HSE06 gives tetragonal Sr4SbTe2Cl [I4/mmm] a formation energy of -1.8 eV per atom. r2SCAN+D3(BJ)-ATM predicts that orthorhombic BaPtZn3 [Cmc2_1] has a formation energy of -0.4 eV per atom. LDA gives rhombohedral Sn3PtS7Te [R3m] (remark: doubtful: it includes the strain energy of another functional's geometry) a formation energy of -0.4 eV per atom. HSE06 predicts that orthorhombic Cs2CuNbS4 [Fddd] has a formation energy of -1.2 eV per atom. PBEsol predicts that monoclinic Sr6GeN2 [C2/m] has a formation energy of -0.5 eV per atom. PET-OMat-S (machine-learned potential) gives K2Hg2AsSb [P3m1] a formation energy of -0.3 eV per atom. OFR2 gives Ag2Au2AsP3O8 [Pm] (remark: doubtful: it includes the strain energy of another functional's geometry) a formation energy of -1.0 eV per atom. HSE06 predicts that cubic CrIrGa2 [Fm-3m] (remark: doubtful: it includes the strain energy of another functional's geometry) has a formation energy of -0.4 eV per atom. r2SCAN+D3(BJ) predicts that rhombohedral BaAg2Al [R-3m] has a formation energy of -0.2 eV per atom. MACE-MPA-0 (machine-learned potential) predicts that ZrW4Mo5 [P4/mmm] has a formation energy of 0.0 eV per atom. r²SCAN gives monoclinic Ba5Se3STe [Cm] a formation energy of -2.3 eV per atom. MACE-MPA-0 (machine-learned potential) predicts that FeNb2Te3S3 [Cm] (remark: doubtful: it includes the strain energy of another functional's geometry) has a formation energy of -0.5 eV per atom. HSE06 gives Ti3C [Immm] (remark: doubtful: it includes the strain energy of another functional's geometry) a formation energy of -0.5 eV per atom. optB86b-vdW gives HfRhNiZn [I-4m2] (remark: doubtful: it includes the strain energy of another functional's geometry) a formation energy of -0.6 eV per atom. HSE06+D3(BJ) predicts that monoclinic NbSn2Te4Se2 [C2/m] (remark: doubtful: it includes the strain energy of another functional's geometry) has a formation energy of -0.3 eV per atom. PBEsol gives CoSn2 [I4/mcm] a formation energy of -0.1 eV per atom. r2SCAN+D3(BJ) predicts that monoclinic Ga4SeS3 [C2/m] has a formation energy of -0.8 eV per atom. rev-vdW-DF2 predicts that monoclinic GaAl4P2Sb3 [Cm] (remark: doubtful: it includes the strain energy of another functional's geometry) has a formation energy of -0.3 eV per atom. SevenNet-0+D3(BJ) (machine-learned potential) gives a 2D slab of orthorhombic TaO2I [Cmcm] (1-layer) a formation energy of -2.2 eV per atom. PBEsol predicts that cubic Cs2KRhF6 [Fm-3m] has a formation energy of -2.4 eV per atom. PBEsol predicts that monoclinic Sn3Ge2SiC2 [Pm] has a formation energy of 0.6 eV per atom. MS-B86bl predicts that cubic LaYCu2 [Fm-3m] (remark: doubtful: it includes the strain energy of another functional's geometry) has a formation energy of -0.2 eV per atom. PBEsol gives orthorhombic K3RbGe2I8 [Amm2] (remark: doubtful: it relaxed to a cell whose proportions differ from the given one's by over 8%) a formation energy of -1.1 eV per atom. HSE06 predicts that triclinic CoPd2GeSb7 [P1] (remark: doubtful: it includes the strain energy of another functional's geometry) has a formation energy of -0.1 eV per atom. PET-OMAD-S (machine-learned potential) predicts that tetragonal CaCu2Al2 [P4/nmm] has a formation energy of -0.3 eV per atom. r²SCAN predicts that orthorhombic Ag2AuSn [Cmcm] has a formation energy of 0.0 eV per atom. r²SCAN predicts that tetragonal CsNa2TaSe4 [I-42m] has a formation energy of -1.3 eV per atom. PET-OMat-S (machine-learned potential) predicts that tetragonal RhNi4Cu4 [I4/mmm] has a formation energy of 0.0 eV per atom. r²SCAN predicts that monoclinic Ba4Bi7Sb [P2/m] has a formation energy of -0.7 eV per atom. HSE06 predicts that hexagonal La6ZnBi2 [P-62m] (remark: doubtful: it includes the strain energy of another functional's geometry) has a formation energy of -0.6 eV per atom. PET-OMat-S (machine-learned potential) gives Zr3NbSe8 [R-3m] (remark: doubtful: it includes the strain energy of another functional's geometry) a formation energy of -1.2 eV per atom. r²SCAN predicts that cubic Ba2CaFeO6 [Fm-3m] (remark: doubtful: it includes the strain energy of another functional's geometry) has a formation energy of -2.4 eV per atom.